First-principles data

PtAl(100) on top of TiAl(101) / r2SCAN+rVV10 / W_sep 3.42 J m-2 / shortest interfacial contact distance 2.49 Å / CPD 0.186 eV
Xe(111) on top of Sr3V2O8(0001) / r2SCAN+rVV10 / W_sep 0.212 J m-2 / shortest interfacial contact distance 3.49 Å / interfacial dipole energy 0.128 eV
Ge(111) on top of CaH2(001) / r2SCAN+rVV10 / W_sep 1.17 J m-2 / shortest interfacial contact distance 1.62 Å / interfacial dipole energy 1.05 eV
RuSi(110) on top of orthorhombic BaTiO3(010) / r2SCAN+rVV10 / W_sep 1.41 J m-2 / shortest interfacial contact distance 1.65 Å / interfacial dipole energy 1.40 eV
Tl(10-11) on top of Sr(10-10) / r2SCAN+rVV10 / W_sep 1.26 J m-2 / shortest interfacial contact distance 3.26 Å / CPD 0.998 eV
hexagonal BN(0001) on top of monoclinic BiVO4(110) / r2SCAN+rVV10 / W_sep 0.337 J m-2 / shortest interfacial contact distance 2.78 Å / interfacial dipole energy -0.134 eV
Pnma NiSi(111) on Pnnm CuSe2(010) / r2SCAN+rVV10 / W_sep 1.70 J m-2 / shortest interfacial contact distance 2.33 Å / CPD -0.457 eV
Nb2O5(100) on top of MgTiO3(01-12) / r2SCAN+rVV10 / W_sep 2.52 J m-2 / shortest interfacial contact distance 1.91 Å / interfacial dipole energy 1.62 eV
NdSe(100) on top of NiF2(100) / r2SCAN+rVV10 (remark: this method failed a lab check: work of separation) / W_sep 1.20 J m-2
Na(100) on top of CoSn(10-10) / r2SCAN+rVV10 / W_sep 1.32 J m-2 / shortest interfacial contact distance 2.76 Å / CPD -1.73 eV
cubic CdS(110) on top of CdTe(110) / r2SCAN+rVV10 / W_sep 0.273 J m-2 / shortest interfacial contact distance 2.54 Å / interfacial dipole energy 0.488 eV
MgB2(0001) on top of cubic ZrO2(111) / r2SCAN+rVV10 (remark: this method failed a lab check: work of separation) / W_sep 1.25 J m-2
P4/nmm SnO(001) on Fm-3m Ar(100) / r2SCAN+rVV10 / W_sep 0.141 J m-2 / shortest interfacial contact distance 4.40 Å / interfacial dipole energy 0.135 eV
Pm-3m RuAl(100) on R-3m NaLuS2(0001), fit 4 / r2SCAN+rVV10 (remark: this method failed a lab check: work of separation) / W_sep 0.899 J m-2
hexagonal NbN(10-10) on top of TiS3(001) / r2SCAN+rVV10 (remark: this method failed a lab check: work of separation) / W_sep 0.407 J m-2
Ag3PS4(010) on top of BaSe3(100) / r2SCAN+rVV10 / W_sep 0.472 J m-2 / shortest interfacial contact distance 2.70 Å / interfacial dipole energy 0.382 eV
NiSi(011) on top of Ni3B(010), lattice match 3 / r2SCAN+rVV10 / W_sep 4.40 J m-2 / shortest interfacial contact distance 2.12 Å / CPD -0.135 eV
TiSe2(0001) on top of Ta(111) / r2SCAN+rVV10 / W_sep 2.20 J m-2 / shortest interfacial contact distance 2.50 Å / CPD 1.54 eV
LiC(101) on top of hexagonal MoTe2(0001) / r2SCAN+rVV10 / W_sep 0.290 J m-2 / shortest interfacial contact distance 2.98 Å / interfacial dipole energy -0.00766 eV
Ba2SnO4(001) on top of tetragonal ZrO2(001) / r2SCAN+rVV10 / W_sep 0.381 J m-2 / shortest interfacial contact distance 2.87 Å / interfacial dipole energy -0.655 eV
P63/mmc Al5C3N(0001) on P63/mmc WSe2(0001) / r2SCAN+rVV10 / W_sep 0.533 J m-2 / shortest interfacial contact distance 2.86 Å / interfacial dipole energy 0.0849 eV
TiAl3(101) on top of Zn2SiO4(11-20) / r2SCAN+rVV10 (remark: this method failed a lab check: work of separation) / W_sep 2.23 J m-2
KSmS2(10-14) on top of Ba3In2O6(001) / r2SCAN+rVV10 / W_sep 1.29 J m-2 / shortest interfacial contact distance 2.32 Å / interfacial dipole energy 1.66 eV
Al(111) on top of Lu2Si2O7(010), lattice match 3 / r2SCAN+rVV10 (remark: this method failed a lab check: work of separation) / W_sep 1.09 J m-2